Calculated properties

At the r2SCAN+rVV10 level, YOF(0001) with an Al4C3(0001) overlayer shows an interfacial work of separation of 0.43 J/m^2, a shortest interfacial contact distance of 2.01 Å and an interfacial dipole shift of 0.65 eV.
According to r²SCAN, BAs(110) covered by NbGe2 has an interface energy of 1.47 J/m^2.
At the r2SCAN+rVV10 with HSE06 band edges level, LaFeO3(100) with a GaAs(110) overlayer shows a VBO (film relative to the substrate) of 2.65 eV and a CBO (film relative to the substrate) of 0.30 eV.
At the r2SCAN+rVV10 level, P21/m Zn3Mo2O9(101) on R-3c GaBO3(10-14) shows an interfacial work of separation of 0.83 J/m^2, a shortest interfacial contact distance of 1.93 Å and an interfacial dipole shift of -0.38 eV.
According to r2SCAN with HSE06 band edges, crystalline VC/amorphous Al2O3 (remark: a learned potential made the glass; doubtful) has a p-type barrier height of 3.602 eV.
At the r2SCAN+rVV10 with HSE06 band edges level, CoB(210) on a Pb2ZrTiO6(110) [perovskite (100)] substrate (remark: this method failed a lab check: a barrier's change between two metals on one substrate) shows a p-type barrier height of 2.20 eV.
At the r2SCAN+rVV10 with HSE06 band edges level, TeO2/phosphorene bilayer (remark: this method failed a lab check: barrier for holes) shows a VBO (bottom layer relative to the top layer) of 1.238 eV.
At the r²SCAN level, Nb2AlC on Si(001) shows an interface energy of 0.62 J/m^2.
At the r2SCAN with HSE06 band edges level, 4H-SiC(0001) covered by Mg5Ga2 (remark: this method failed its lab check) shows an n-type barrier height of 1.13 eV and a p-type barrier height of 2.00 eV.
At the r2SCAN with HSE06 band edges level, Ge(111) covered by V2B3 (remark: this method failed its lab check) shows an n-type barrier height of 0.74 eV and a p-type barrier height of -0.09 eV.
According to r²SCAN, crystalline Ti3WN4/amorphous ZrO2, interfacial oxygen 7 nm⁻² (remark: a learned potential made the glass) has a work function of the metal surface exposed by separating the interface of 6.163 eV.
According to r2SCAN+rVV10 with HSE06 band edges, BaMg2Sb2(0001) with a Bi2Se3(0001) overlayer has a VBO (film relative to the substrate) of -1.22 eV.
According to r2SCAN+rVV10, cubic ZrO2(111) with a ZrSi(111) overlayer has a shortest interfacial contact distance of 1.80 Å and an interfacial dipole shift of 0.48 eV.
At the r2SCAN+rVV10 level, ZnSiO3(110) with a 1T'-MoTe2(001) overlayer shows a shortest interfacial contact distance of 2.79 Å and an interfacial dipole shift of -0.72 eV.
At the r2SCAN with HSE06 band edges level, crystalline Ti3MoN4 on amorphous ZrO2 with 4.5 O/nm² between them (remark: a learned potential made the glass; doubtful) shows a p-type barrier height of 2.995 eV.
According to a dielectric-dependent hybrid+SOC, the junction between LaScO3 and Pb0.5Sr0.5TiO3, pseudomorphic on GdScO3(001) has a VBO (first layer relative to the second layer) of -0.893 eV, a theoretical energy gap of the first layer of 6.209 eV and a theoretical energy gap of the second layer of 2.601 eV.
At the r2SCAN+rVV10 level, InGaSb2(112) [zincblende (110)] with a Mo3Ge(110) overlayer (remark: this method failed a lab check: work of separation) shows an interfacial work of separation of 3.05 J/m^2.
According to r2SCAN+rVV10, UO3(110) with a TiGe2(111) overlayer has a shortest interfacial contact distance of 1.90 Å and an interfacial dipole shift of -0.99 eV.
At the r2SCAN+rVV10 with HSE06 band edges level, P63/mmc Ho(10-11) on Cmce P(010) (remark: this method failed a lab check: a barrier's change between two metals on one substrate; 4f levels left out) shows an n-type barrier height of 0.29 eV and a p-type barrier height of 0.11 eV.
According to r2SCAN+rVV10, KLaTe2(01-12) with a Sc2C(01-11) overlayer has a shortest interfacial contact distance of 2.60 Å and an interfacial dipole shift of -1.00 eV.
At the r2SCAN with HSE06 band edges level, Si(001) covered by Sc5Si3, with interfacial As (remark: this method failed its lab check) shows an n-type barrier height of 0.18 eV and a p-type barrier height of 0.94 eV.
According to HSE, the hydrogen interstitial at the interface between Al0.25Ga0.75N and the GaN(0001) substrate (at a coverage of 2.85 × 10¹⁴ atoms cm⁻²) has a ΔE (interstitial in GaN interior minus main interface site) of 0.00 eV, an energy of an interstitial at the interface relative to the main interface site of 0.00 eV and a ΔE (interstitial in Al0.25Ga0.75N interior minus main interface site) of -0.02 eV.
At the r2SCAN with HSE06 band edges level, AlGaSb2(001) covered by Hf5Sn3 (remark: this method failed its lab check) shows an n-type barrier height of 0.46 eV and a p-type barrier height of 0.39 eV.
At the r2SCAN+rVV10 with HSE06 band edges level, In2Se3-tet on GaGeTe (remark: this method failed a lab check: barrier for holes) shows a VBO (bottom layer relative to the top layer) of 0.103 eV.
At the r2SCAN+rVV10 with HSE06 band edges level, F-43m GaP(100) on C2/m Gd3BiO3(100) (remark: 4f levels left out) shows a VBO (film relative to the substrate) of -1.77 eV and a CBO (film relative to the substrate) of -0.18 eV.
According to r2SCAN+rVV10 with HSE06 band edges, I4/mmm Pa(110) on R-3 CrI3(0001) (remark: this method failed a lab check: a barrier's change between two metals on one substrate) has an n-type barrier height of 0.71 eV and a p-type barrier height of 0.77 eV.
According to r2SCAN+rVV10, SrCO3(101) with an AlB2-type YSi2(10-11) overlayer (remark: this method failed a lab check: work of separation) has an interfacial work of separation of 0.49 J/m^2.
At the r2SCAN+rVV10 with HSE06 band edges level, R-3m B13C2(0001) on R-3c AlF3(0001) (remark: this method failed a lab check: a barrier's change between two metals on one substrate) shows an n-type barrier height of 3.22 eV and a p-type barrier height of 7.52 eV.
According to r2SCAN+rVV10 with HSE06 band edges, HfS2(0001) with an AgAlS2(110) overlayer has a VBO (film relative to the substrate) of -0.07 eV and a CBO (film relative to the substrate) of 1.27 eV.
At the r2SCAN+rVV10 level, W(110)/CoSi(001) shows an interfacial work of separation of 4.84 J/m^2, a work of adhesion (capped at twice the metal surface energy) of 4.84 J/m^2, a contact angle (CA) of 76 ° and an interfacial distance of 2.01 Å.
According to r2SCAN+rVV10, P41212 SiO2(101) on P63/mmc Co(0001) (remark: an idealized interface; this method failed its lab check) has a relaxed-ion interfacial 1/C of -2.5 m²/F and a relaxed-ion interfacial contribution to the equivalent oxide thickness of -0.9 Å.
According to r²SCAN, 6H-SiC(0001) covered by LaRh2 has an interface energy of 1.03 J/m^2.